DFT results

CuSiSbS (R3m) was studied in PET-OMAD-S (machine-learned potential) (remark: without LO-TO splitting), where its top zone-centre optical mode equals 528 1/cm.
Within DFT-r2SCAN, ScCsTe₂ (R3̄m) (remark: without LO-TO splitting) is found to have a top zone-centre optical mode of 232 1/cm.
Within DFT-HSE06, Ca6Se3S2 (C2/m) (remark: without LO-TO splitting) is found to have a top zone-centre optical mode of 254 1/cm.
RhLaF₆ (R3̄) was studied in DFT-r2SCAN (remark: doubtful: it relaxed to a cell whose proportions differ from the given one's by over 8%; without LO-TO splitting), where its top zone-centre optical mode equals 576 1/cm.
Within DFT-HSE06, In₄Au₂Cu (R3̄m) (remark: without LO-TO splitting) is found to have a top zone-centre optical mode of 200 1/cm.
Within HSE06+D3, LaHBrI (R3m) (at 0.5 gigapascals) (remark: without LO-TO splitting) is found to have a top zone-centre optical mode of 972 1/cm.
Ge3S5Se (Cm) was studied in r2SCAN+rVV10 (remark: without LO-TO splitting), where its top zone-centre optical mode equals 387 1/cm.
Within PET-MAD-S 1.6 (machine-learned potential), Ca4Cu3AuGa2 (Cm) (remark: without LO-TO splitting) is found to have a top zone-centre optical mode of 213 1/cm.
Within HSE06+D3, BaO₄Br₂ (Ccce) (remark: without LO-TO splitting) is found to have a top zone-centre optical mode of 782 1/cm.
Be₂SrP₂ (P3̄m1) was studied in PET-OMAD-S+D3(BJ) (machine-learned potential) (remark: without LO-TO splitting), where its top zone-centre optical mode equals 537 1/cm.
HRhS2 (Pmn21) was studied in HSE06+D3(BJ) (remark: without LO-TO splitting), where its top zone-centre optical mode equals 2665 1/cm.
Within DFT-r2SCAN, AlGa₄SbAs₄ (R3m) (remark: without LO-TO splitting) is found to have a top zone-centre optical mode of 344 1/cm.
Within DFT-r2SCAN, Ta₄Ti₄SiGe₃ (Amm2) (+1.2% biaxial strain parallel to (100)) (remark: without LO-TO splitting) is found to have a top zone-centre optical mode of 353 1/cm.
TiSnPtS6 (R3) (-2.4% biaxial strain in the (0001) plane) was studied in r2SCAN+D3(BJ) (remark: without LO-TO splitting), where its top zone-centre optical mode equals 354 1/cm.
Within DFT-PBEsol, In₂CuAg₃ (Pm) (+2.25% shear, axes [001] and [010]) (remark: without LO-TO splitting) is found to have a top zone-centre optical mode of 181 1/cm.
AuLaO₂ (R3̄m) (+1% biaxial strain parallel to (0001)) was studied in DFT-r2SCAN (remark: without LO-TO splitting), where its top zone-centre optical mode equals 636 1/cm.
Ru2CuAl3 (Cmmm) was studied in DFT-HSE06 (remark: without LO-TO splitting), where its top zone-centre optical mode equals 392 1/cm.
GaRhRuTa (F4̄3m) was studied in PET-OMat-S (machine-learned potential) (remark: without LO-TO splitting), where its top zone-centre optical mode equals 180 1/cm.
Within DFT-HSE06, Ga3Al2PAs4 (R3m) (-0.8% uniaxial strain along [11-20]) (remark: without LO-TO splitting) is found to have a top zone-centre optical mode of 390 1/cm.
Within DFT-PBEsol, CaAg2 (Imma) (remark: without LO-TO splitting) is found to have a top zone-centre optical mode of 193 1/cm.
Pb₂ScNaO₆ (R3) (+1% (101̄0) biaxial strain, out-of-plane dimension fixed) was studied in DFT-PBEsol (remark: without LO-TO splitting), where its top zone-centre optical mode equals 550 1/cm.
Within rVV10, PtNa₂I₆ (R3̄) (uniaxial strain ε = +3% along [112̄0]) (remark: without LO-TO splitting) is found to have a top zone-centre optical mode of 163 1/cm.
AgCuMgSnTe4 (I-4) (+2% uniaxial strain along [001]) was studied in DFT-r2SCAN (remark: without LO-TO splitting), where its top zone-centre optical mode equals 256 1/cm.
SnSi3Ge6 (Cm) (+3.38% shear strain between [010] and [100]) was studied in DFT-HSE06 (remark: without LO-TO splitting), where its top zone-centre optical mode equals 406 1/cm.
Ga₂Ag₂S₃Te (P3m1) (with the lattice vectors of In₂Ga₂S₃Te) was studied in r2SCAN+D3(BJ) (remark: without LO-TO splitting), where its top zone-centre optical mode equals 341 1/cm.
HfY₂C₃ (I4/mmm) was studied in MACE-MPA-0 (machine-learned potential) (remark: without LO-TO splitting), where its top zone-centre optical mode equals 549 1/cm.
Within r2SCAN+D3(BJ), SiNH₆F (R3m) (remark: without LO-TO splitting) is found to have a top zone-centre optical mode of 2941 1/cm.
AlInGa2S4Se2 (P1) (+2.4% uniaxial strain along [010], other dimensions held) was studied in DFT-r2SCAN (remark: without LO-TO splitting), where its top zone-centre optical mode equals 427 1/cm.
Within PET-MAD-S 1.6 (machine-learned potential), NbWO5 (Amm2) (remark: without LO-TO splitting) is found to have a top zone-centre optical mode of 738 1/cm.
Within BEEF-vdW, Rh₂ZrHfAs₂ (P4̄m2) (remark: without LO-TO splitting) is found to have a top zone-centre optical mode of 222 1/cm.
LaIrSi3 (I4mm) was studied in DFT-HSE06 (remark: without LO-TO splitting), where its top zone-centre optical mode equals 395 1/cm.
SnTiO₄ (I4₁/amd) was studied in DFT-HSE06 (remark: without LO-TO splitting), where its top zone-centre optical mode equals 925 1/cm.